First-principles data

Q: What does DFT-PBE give for a copper-on-magnesium substitution (CuMg) in spinel MgRh2O4 (substituted fraction x = 1/8)?
A: The calculated maximum gap around the Fermi energy is 0.882 eV and the calculated energy of the lowest unoccupied state relative to the highest occupied state is 0.000 eV.

Q: What does DFT-r2SCAN give for a neutral vacant cesium site (VCs) in tetragonal CsTlClI (#99) (32-atom host supercell, chemical potentials taken from the elemental phases) (remark: doubtful: it includes the strain energy of another functional's geometry)?
A: The formation enthalpy is 4.00 eV.